Calculated properties

DFT-PBEsol gives Ir-site Rh in In1 Ir1 Y4 (F-43m, No. 216) (on 1 of 4 sublattice sites) a density of states within about 0.4 eV of the Fermi level of 0.834 states/eV per atom.
DFT-PBEsol predicts that a neutral Ga vacancy (5-fold site) in SrRhGa3 (I4mm) (25-atom cell) has a density of states within about 0.4 eV of the Fermi level of 0.532 states/eV per atom.
hybrid DFT (HSE06) predicts that a neutral C vacancy (site 1 of 3) in Al2 C3 Nb2 Ti3 (R3m, No. 160) (supercell size: 40 atoms) has a density of states within about 0.4 eV of the Fermi level of 0.304 states/eV per atom.
r²SCAN+SOC predicts that AuGa2Se4 (P-42m) has a density of states within about 0.4 eV of the Fermi level of 0.447 states/eV per atom.